thermal ALD of Mo on Mo(110) using MoCl4 and (CH3)3CNH2, doses: 10 Pa for 2 s then 100 Pa for 10 s, with 5 s purges by a mean-field microkinetic model on optB88-vdW//rev-vdW-DF2 (worse than guessing on published processes) (remark: this model missed its lab check; no growth of Mo, with solid MoCl2 favoured; that may be false, as this functional puts deposition too far uphill) => net Mo loading per cycle at T = 100 °C 0.00 atoms/nm², net Mo loading per cycle at T = 400 °C 0.00 atoms/nm²
thermal ALD of Mo3Si on Si-terminated Mo3Si(110) from MoF5, then SiH2Cl2, doses: 10 Pa for 2 s then 100 Pa for 10 s, with 5 s purges by a mean-field microkinetic model on optB88-vdW//rev-vdW-DF2 (worse than guessing on published processes) (remark: this model missed its lab check; growth from the precursor alone may be false; some by-products' volatility is assumed; saturation is unsure, as dense layers rebuild the surface; self-limited growth, off the film's composition) => net Mo loading per cycle at T = 100 °C 1.7 atoms/nm², net Si loading per cycle at T = 100 °C 3.4 atoms/nm²